DFT results

According to r2SCAN, rhombohedral La$_2$MgHfO$_6$ (R$\bar{3}$) has an average Bader charge of La of 2.13 e, an average Bader charge of Mg of 1.76 e, an average Bader charge of Hf of 2.63 e and an average Bader charge of O of -1.44 e.
At the r²SCAN+rVV10 level, trigonal KUAu$_2$Sb$_2$ (P$\bar{3}$m1) shows an average Bader charge of K of 0.78 e, an average Bader charge of U of 1.71 e, an average Bader charge of Au of -0.91 e and an average Bader charge of Sb of -0.34 e.